Simulation summary

At the r2SCAN on r2SCAN+rVV10 geometries level, a surface Ru atom (bonded to 2 H and 9 Ru, and to C of the adsorbate; 0.1 Å above the adsorbate-free surface's top heavy atom) beside reacted 3-hexyne (turned into C6H11 (with H from the slab, on H and Ru)) on H/Ru(0001) (1 ML, fcc hollow) (surface coverage 0.99 nm⁻²) (remark: other products may be lower) shows a Bader charge of Ru (ground state) of 0.22 e and a Bader charge of Ru (with the core hole, counting its charge) of -0.12 e.